CF3C(O)2CHC(CF3)O* → CHC(CF3)O* + CF3C(O)O* on Ru(0001)
functional: optB88-vdW//rev-vdW-DF2
remark: not checked against measurements
reaction energy with each species adsorbed separately: -0.66 eV

cubic TiN [Fm-3m], substitutional Al on the Ti site at the maximum of the generalized stacking fault energy (GSFE) curve for 1/2[1-10] slip on the (110) plane
functional: r2SCAN
remark: not checked against measurements
segregation energy at the site closest to the fault plane (negative = bound): -0.017 eV
segregation energy at the lowest-energy site near the fault (negative = bound): -0.077 eV

gaseous Si(OMe)(OEt), name: ethoxo(methoxo)silicon
functional: binary-encounter-Bethe (BEB) theory on Hartree-Fock orbitals with an ωB97M-V threshold
remark: not checked against measurements
electron-impact TICS at 10 eV: 0.169 Å²
electron-impact TICS at 12 eV: 0.578 Å²
electron-impact TICS at 15 eV: 1.68 Å²
electron-impact TICS at 20 eV: 4.38 Å²
electron-impact TICS at 30 eV: 8.81 Å²
electron-impact TICS at 50 eV: 12.7 Å²

gas-phase dissociative ionization e⁻ + GaMe(SiMe3) → GaMe + SiMe3⁺ + 2 e⁻
functional: ωB97M-V//ωB97X-D3(BJ)
remark: not checked against measurements
reaction threshold energy from thermochemistry at 0 K: 7.27 eV

gaseous AlH(OMe)⁻, singlet, anion of: hydrido(methoxo)aluminium
functional: ωB97X-D3(BJ)
aluminum–hydrogen distance (centre to ligand): 1.729 Å
r(Al-O): 1.784 Å
H-Al-O bond angle: 97 deg

SiN:H (Si-rich, amorphous, H content 13 at.%, model Si52N56H16), reaction Si-N + HF → Si-F + H-N of one molecule with one Si-N bond, at one 1.75 Å bond picked as typical, with the attacked Si bonded to 4 N, and the leaving N to 3 Si at angles of 118° and 127° to the bond
functional: PBE0-D3(BJ) on r2SCAN+rVV10 geometries
remark: the glass is a bond-switching model
computed HOMO–LUMO gap at Γ of the initial molecule-free cell: 4.08 eV
computed supercell band gap at Γ with the unreacted molecule nearby: 4.05 eV

Hf2Ga3 [Fdd2], r2SCAN structure, axes c < a < b
functional: r2SCAN
ρ₀λ product along a (constant mean free path approximation): 22.4 ×10⁻¹⁶ Ω m²
b-axis ρ₀λ figure of merit in the constant-mean-free-path approximation: 25.2 ×10⁻¹⁶ Ω m²
c-axis ρ₀λ figure of merit in the constant-mean-free-path approximation: 13.3 ×10⁻¹⁶ Ω m²
ρ×λ figure of merit (constant mean free path, from the isotropic average of the conductivity tensor): 18.8 ×10⁻¹⁶ Ω m²

gas-phase dissociation CF2=CFCH=CH2⁻ → CF2CFCHCH + H⁻, parent molecule: 1,1,2-trifluoro-1,3-butadiene
functional: ωB97M-V//ωB97X-D3(BJ)
remark: not checked against measurements
dissociation energy (T = 0 K): 4.09 eV

Si(nPr)(OMe)3 adsorbed on bare β-Mo2N(001), coverage 0.69 per nm², intact
functional: r2SCAN+rVV10
remark: the surface is metastable, as it has a lower form
length of the shortest adsorbate-to-surface O-Mo bond: 2.15 Å
length of the shortest adsorbate-to-surface Si-N bond: 1.78 Å
largest change in d(Si–O) from the free to the adsorbed molecule: 0.197 Å
largest change in d(Si–C) from the free to the adsorbed molecule: 0.031 Å
largest change in d(C–H) from the free to the adsorbed molecule: 0.017 Å

PSG with a cation fraction P/(P + Si) of 1/9 (model Si32P4O74), one Ne atom
functional: r2SCAN+rVV10
remark: not checked against measurements; the glass is a bond-switching model; in some cells the top is approximate, as no saddle converged
5-cell median of the bottleneck energy on the easiest permeation path through the glass, relative to the permeant in vacuum: 0.27 eV
ZPE-corrected permeation barrier (highest point on the lowest-barrier path through the glass, relative to the free gas, median of 5 cells): 0.29 eV
median of ETS − E_min for diffusion over 5 cells (TS: highest point of the easiest path through the glass, min: lowest-energy site): 0.42 eV
activation energy for diffusion with ZPE correction (peak of the most favourable route through the glass, measured from the lowest-energy site, median across 5 cells): 0.44 eV

CH3CH2CH2C(ads) → CH3CH2CHC(ads) + H(ads) on Si-terminated NbSi2(10-12)
functional: rev-vdW-DF2
TS C···H distance (bond cleavage): 1.63 Å
imaginary frequency of the transition state (magnitude, rigid slab): 820 cm-1
net charge on the adsorbate at the saddle point (Bader partitioning): -1.56 e
ZPE correction to the forward barrier: -0.17 eV

clean Cu(111) surface, O atom (in C4FeO4; bonded to C; one of 4 alike) of reacted Fe(CO)5 (split into C4FeO4 (on Cu) and CO (on Cu)), coverage 1.14 per nm²
functional: RPBE ΔSCF on r2SCAN+rVV10 geometries
remark: its lab check passed, but had no case like this; other products may be lower
O 1s binding energy (referenced to the Fermi level, calibrated to one measured line): 531.59 eV

bare monoclinic HfO2(-111), reaction MoF6 → MoF5* + F* (dissociative adsorption), 1.31 nm² cell
functional: r2SCAN+rVV10
remark: the saddle covers only a later part of the step
d(Mo–O) at the TS (bond formed): 2.63 Å
d(F–Hf) at the TS (bond formed): 2.13 Å
transition-state interatomic distance of the Mo–F bond broken in the reaction: 3.57 Å
lower bound on the TS imaginary frequency: 82 cm-1

the gas-phase dissociative ionization e⁻ + SiMe(NC4H8) → SiMe + NC4H8⁺ (rearranged) + 2 e⁻, ligand: pyrrolidino
functional: CCSD(T)//ωB97X-D3(BJ)
remark: not checked against measurements
reaction threshold energy from thermochemistry at 0 K: 9.26 eV

gas-phase reaction ZrF4(OMe2) → ZrF4 + Me2O
functional: PBE0-D3(BJ)
remark: not checked against measurements
enthalpy of bond dissociation at 298 K: 73.9 kJ/mol
ΔS_rxn at 298 K and 1 bar: 140 J/(mol K)

gas-phase ion-pair formation e⁻ + WOCl4(OMe2) → WCl4(OMe2)⁺ + O⁻ + e⁻
functional: r2SCAN-D4//ωB97X-D3(BJ)
remark: not checked against measurements
reaction threshold energy from thermochemistry at 0 K: 12.02 eV

single C-for-Ti substitution 4.7 Å under the terminating Si plane of C54 TiSi2(111), axes a < b < c, C relaxes off the site
functional: rev-vdW-DF2
remark: the clean surface is partly reconstructed; metastable, as a structure with a displaced host atom lies lower
C height above the topmost atoms of the clean surface: -3.28 Å
off-site displacement of C: 1.79 Å
shortest C–Si distance: 1.90 Å
shortest C–Ti distance: 2.05 Å
net charge on carbon (Bader partitioning): -2.20 e
maximum host-atom displacement: 0.41 Å

WF6 on H-terminated diamond(100)-(2×1), one H per dimer atom, coverage 0.99 per nm², intact
functional: r2SCAN+rVV10
remark: not checked against measurements; the gap nearly closes, so it's sensitive to the cell and method
adsorption energy E_ads (negative = exothermic): -0.31 eV

SiN(C(CH3)(NCH(CH3)2))(CH(CH3)2) adsorbed on Ni-terminated δ-Ni2Si(100) (axes b < a < c)
functional: rev-vdW-DF2
remark: the surface itself rearranges
d(N_ads–Ni_surf), shortest: 1.95 Å
d(Si_ads–Ni_surf), shortest: 2.29 Å
d_min(Si_ads-Si_surf): 2.41 Å
max. C-C bond length (adsorbate): 1.53 Å
longest intra-adsorbate C-N bond length: 1.49 Å
d(N–Si) in the adsorbate: 1.79 Å

gas-phase reaction MoO2Br2 + HOSiH2OSiH2OH → MoO(OSiH2OSiH2OH)(OH)Br2, path: proton relay through the neighboring OH; second reactant: a molecular model of a pair of neighbouring silanols; surface modeled: silica
functional: PW6B95-D3(BJ)//ωB97X-D3(BJ)
remark: not checked against measurements; the direct proton transfer may be lower
activation enthalpy ΔH‡ at 298 K for the singlet pathway from isolated reactants: 40.3 kJ/mol

hydrogen interstitial close to the amorphous SiO2/amorphous InGaZnO4 interface, 0.6 Å into the amorphous SiO2 from interface 2, bonded to 1 O at charge +1, bonded to 1 In + 1 Zn at charge -1
functional: TASK
remark: one site in one model; shallow levels aren't counted
most stable charge state over the full EF range of the a-InGaZnO4 bandgap: 1 e

amorphous InGaZnO4 (cooled at 3 K/ps), O atom (bonded to 3 In and 1 Ga; to 2 In and 1 Ga without the defect; 2.58 Å from the defect) at an O vacancy holding one H (charge +1; as H on metal; the missing O was bonded to 2 Ga and 1 Zn; nearest metals Ga at 1.8 Å, Ga at 2.0 Å, Zn at 2.7 Å, Zn at 2.9 Å and Zn at 3.2 Å)
functional: r2SCAN
remark: not checked against measurements; a learned potential made the glass; without the cell's charged background, about 0.2 eV higher per unit of positive charge; with the core hole its sign may differ
initial-state O 1s core-level shift (CLS) from the mean O binding energy in the defect-free film: 0.18 eV
O 1s binding energy shift in the initial-state approximation, relative to the same atom without the defect: 0.13 eV

dissociation of an isolated BF2(NH2) molecule into BF(NH2) and F⁻ upon capture of a free electron
functional: ωB97M-V//ωB97X-D3(BJ)
remark: not checked against measurements
reaction threshold energy from thermochemistry at 0 K: 4.01 eV

a (001) superlattice of perovskite SrTiO3 and BaZrO3, 2 and 2 cation planes in turn, stress-free, space group Pc, pseudocubic axes a ≤ b
functional: PBEsol on r2SCAN+rVV10 geometries
remark: this method missed its lab check
electronic contribution to the permittivity along a: 5.05
high-frequency relative permittivity ε∞ in the b direction: 5.05
high-frequency dielectric constant along c: 5.31